Simulation summary

1. W (tungsten) (Pm-3n, #223), interstitial nickel (Ni_i) diffusion: DFT-r2SCAN QTAIM charge of Ni in the ground-state configuration -0.90 e, Ni magnetic moment in the lowest-energy configuration 0 μB, ground-state relaxation volume 14.9 Å3, closest Ni-W contact in the lowest-energy structure 2.20 Å
2. interstitial Ni in amorphous La2Hf2O7, charge 0, mean over cells: DFT-r2SCAN (remark: a learned potential made the glass) Bader atomic charge of Ni at the migration starting point 0.13 e, total magnetic moment in the initial state of migration 0.0 μB, first-neighbor distance of Ni at the starting point of the migration path 1.79 Å, strain energy of the glass in the initial state of migration 0.40 eV
3. interstitial Ni in amorphous La2Si2O7, charge +2, mean over cells' lowest sites: DFT-r2SCAN (remark: a learned potential made the glass) Q_B(Ni) 1.14 e, M_tot 1 μB
4. interstitial Ni in OH-containing a-SiO2 at one OH group per six Si, charge +1, mean over cells: DFT-r2SCAN (remark: the glass is a bond-switching model) Q_Bader(Ni) at the saddle point of the migration path 0.76 e, M_tot at the migration TS 1 μB, nearest-neighbor distance of Ni at the transition state of migration 2.02 Å, strain energy of the amorphous host at the migration saddle point 0.74 eV
5. Mo3Al (Pm-3n, #223), Ni_Al defect: DFT-r2SCAN net Bader charge of nickel -0.57 e, local magnetic moment on Ni 0 μB, trace of the relaxation volume tensor -2.9 Å3, d_min(Ni-Mo) 2.73 Å
6. Ru(0001)-p(2×2)-O (θ = 1/4, hcp sites), Ni atom (bonded to 4 C, and to 3 Ru of the surface) of intact adsorbed NiCp2, coverage 0.99 per nm²: r2SCAN on r2SCAN+rVV10 geometries (remark: partly dissociated, with a bond stretched by over 18%) ground-state q_Bader(Ni) 0.36 e, Bader charge on core-ionised Ni, counting the hole's positive charge 0.44 e, extra electrons in the adsorbate's Bader volumes with the core hole relative to the ground state (overestimate of charge transfer) 0.94
7. Pt (platinum) (Fm-3m, #225), Ni_Pt at the (111) intrinsic stacking fault: DFT-r2SCAN Bader charge of Ni at the site nearest the fault plane 0.64 e, d_NN(Ni), site closest to fault plane 2.702 Å, Q_Bader(Ni), far from the fault 0.64 e, nearest-neighbor distance of Ni far from the fault 2.725 Å, defect relaxation volume away from the fault, in the bulk-like region -3.1 Å3
8. CoSi2 (Fm-3m), cleavage through a sheet of Ni on Co sites in the (111) plane, fluorite-type structure, 2.05 Ni per nm² or 1 per 4 primitive cells of the plane, neutral cell, cut between atomic planes 1.53 Å apart, with Si outermost on both sides, with Ni in the crystal before cleaving: DFT-r2SCAN net Bader charge of nickel -1.20 e, d_min(Ni-Si) 2.325 Å, out-of-plane expansion at the sheet -0.02 Å
9. bare Ni(111) slab, surface Ni atom (bonded to 9 Ni, and to N of the adsorbate; 0.1 Å above the adsorbate-free surface's top heavy atom; one of 4 alike) beside the adsorbed product of the step N2H4 → NH2* + NH2* (N2H4 dissociates at its N-N bond), coverage 1.20 per nm²: r2SCAN on r2SCAN+rVV10 geometries (remark: the product may have lower forms) ground-state q_Bader(Ni) 0.18 e, Bader charge on core-ionised Ni, counting the hole's positive charge 0.29 e, local spin magnetic moment on Ni in the ground state 0.71 μB, Ni atomic spin moment (core-hole state) 0.00 μB
10. PtAl2 (platinum dialuminide) (Fm-3m, #225), Ni_Al defect: DFT-r2SCAN net Bader charge of nickel 0.11 e, local magnetic moment on Ni 0 μB, trace of the relaxation volume tensor -4.6 Å3, d_min(Ni-Pt) 2.53 Å, d_min(Ni-Al) 2.92 Å
11. extra Ni atom in organosilicate glass (SiCOH) with one methyl group to each Si, charge +1, mean over cells' lowest sites: DFT-r2SCAN (remark: the glass is a bond-switching model) Q_B(Ni) 0.75 e, M_tot 1 μB
12. interstitial Ni in amorphous Ta3N5, charge +2, mean over cells' lowest sites: DFT-r2SCAN (remark: a learned potential made the glass) Q_B(Ni) 1.00 e, M_tot 1 μB